{"formula": "rhombohedral Zn₉LaSr₂", "sg": "R3̄m, No. 166", "xc": "r2SCAN", "interband ε2 at 0.5 eV": 85, "interband ε2 at 0.75 eV": 71, "interband ε2 at 1 eV": 51, "interband ε2 at 1.25 eV": 40, "interband ε2 at 1.5 eV": 31, "interband ε2 at 2 eV": 14}
{"formula": "cubic MoWVTi", "sg": "F4̄3m, No. 216", "xc": "r2SCAN", "g(EF) [per eV per atom]": 0.81}
{"formula": "Ti6Al2Ge", "sg": "P-62m", "xc": "r2SCAN", "per-atom electron population of the occupied Ge(4p) states": 3.3, "occupied Ge 4p band centre relative to EF [eV]": -3.07}
{"formula": "tetragonal In₅Rh₄Ru", "sg": "P4/mmm, No. 123", "xc": "r2SCAN", "4d-projected local density of states at the Fermi level per eV per ruthenium atom": 0.54, "4d-projected local density of states at the Fermi level per eV per rhodium atom": 0.44, "5s-projected local density of states at the Fermi level per eV per indium atom": 0.009, "5p-projected local density of states at the Fermi level per eV per indium atom": 0.14}
{"formula": "monoclinic NpSrTl₂Br₈", "sg": "P2/m, No. 10", "xc": "r2SCAN+rVV10", "hole mass along an axis tilted 10° from [101̄] [mₑ]": 3.1, "hole mass along an axis tilted 16° from [101] [mₑ]": 3.8, "effective mass of holes in the b direction [mₑ]": 5.3}
{"formula": "La2BiAs", "sg": "P63/mmc", "xc": "HSE06", "theoretical Eg^SOC [eV]": 0.00}
{"formula": "La5Zn2O2", "sg": "Ima2", "xc": "r2SCAN+rVV10", "Bader volume averaged over La sites [Å3]": 26.5, "Bader volume averaged over Zn sites [Å3]": 36.4, "Bader volume averaged over O sites [Å3]": 14.2}
{"formula": "monoclinic InAg₂La₈", "sg": "C2/m, No. 12", "xc": "r2SCAN", "zz component of the Ag electric-field-gradient tensor in its principal axis system [×10²¹ V/m²]": 2.69, "EFG asymmetry parameter η at the Ag site": 0.20, "zz component of the In electric-field-gradient tensor in its principal axis system [×10²¹ V/m²]": -4.71, "EFG asymmetry parameter η at the In site": 0.04, "size of the In NMR quadrupolar coupling CQ [MHz]": 87.9, "highest In NQR frequency [MHz]": 14.6}